Simulation summary

With r2SCANh, we obtain for the lanthanum lutetium oxide LaLu$_{3}$O$_{6}$ (R$\bar{3}$, rhombohedral) a computed least direct gap of 5.53 eV, a density of 8.76 g/cm³ and an energy above competing phases of 66 meV/atom.